DFT results

Formula  Space group  Case  Method  Remark  Result
B2SiTa5  Fmmm, orthorhombic  Si-site Ge, 1 in 4  HSE06 hybrid DFT  -  density of states within about 0.4 eV of the Fermi level 0.248 states/eV per atom
GeS2Sc3(11-20) surface  P-3m1, trigonal  5.6 Å film  DFT-LDA  doubtful: it includes the strain energy of another functional's geometry  surface energy 1.54 J/m²
Hf5Te4  I4/m  -  r2SCAN meta-GGA  -  density of states within about 0.2 eV of the Fermi level 0.556 states/eV per atom
CsCaI3  R-3c  (10-10) surface, 5.0 Å film  HSE06 hybrid DFT  -  electron affinity 2.10 eV
rubidium hexafluorohafnate(IV) (Rb2HfF6)  P-3m1, trigonal  (11-20)-oriented surface, 6.1 Å film  DFT (PBEsol)  -  electron affinity 1.74 eV
FrRb2Br3  P-3m1  neutral Fr vacancy, 24-atom cell, from the pure elements  DFT-LDA  -  formation energy 4.90 eV
Al2Ru(001) surface  I4/mmm, tetragonal  8.4 Å film  DFT-LDA  -  work function 3.15 eV
Fe4Mn3(110) surface  C2/m, monoclinic  11.4 Å film  DFT (PBEsol)  doubtful  net magnetic moment 1.28 μB per atom